Computed values

Y3Tl5 (Cmcm), r2SCAN structure, axes b < a < c by HSE06 + Boltzmann transport with a constant relaxation time (remark: the same calculation in r2SCAN missed its lab check on Hall coefficients for a constant mean free path; a component's sign depends on the scattering that is assumed) -> ordinary weak-field Hall coefficient at 295 K (negative if electron-like) (field along a) -0.420 ×10⁻¹⁰ m³/C, ordinary weak-field Hall coefficient at 295 K (negative if electron-like) (field along b) -7.18 ×10⁻¹⁰ m³/C, ordinary weak-field Hall coefficient at 295 K (negative if electron-like) (field along c) -7.54 ×10⁻¹⁰ m³/C, ordinary weak-field Hall coefficient at 295 K (negative if electron-like) (averaged over directions) -5.04 ×10⁻¹⁰ m³/C
quartz (silicon(IV) oxide) (No. 154), carbon incorporated on the silicon sublattice, total magnetization (μB): 1 for q = +1, 0 for q = 0 by HISS (remark: one vibration describes it poorly; the carrier changes its orbital on the way; from an extrapolated curve; such barriers missed their lab check, and real ones can be far lower) -> classical capture barrier from the configuration-coordinate curves (hole capture at charge 0) 0.38 eV, Marcus capture barrier (hole capture at charge 0) 0.18 eV
aqueous cleavage of the B-N bond of B(OH)2-NHBH2 (a cluster model of boron nitride) by acid hydrolysis with H3O⁺, with 3 extra explicit water molecules and 1 M etchant, via an associative route by ωB97M-V/SMD//B3LYP-D4 (remark: this method missed its lab check; probably too high, as the hydronium must stay beside the bond) -> gas-phase electronic part of the Gibbs energy barrier at 25 °C 42.2 kJ/mol, continuum solvation part of the Gibbs energy barrier at 25 °C -0.2 kJ/mol, zero-point part of the Gibbs energy barrier at 25 °C 3.9 kJ/mol, thermal enthalpy part of the Gibbs energy barrier at 25 °C -5.1 kJ/mol, entropic (-TΔS) part of the Gibbs energy barrier at 25 °C 62.7 kJ/mol
rock-salt TiN(001) / hcp Ru(0001) junction, layers listed bottom to top, 11:16 commensurate supercell, up to 1.5% strain, close-packed directions misaligned by 4° between successive crystals by PBEsol (remark: the same calculation in r2SCAN missed its lab check; an idealized interface; a lower structure may exist) -> work of adhesion (between the lower TiN and the upper Ru) 2.22 J/m²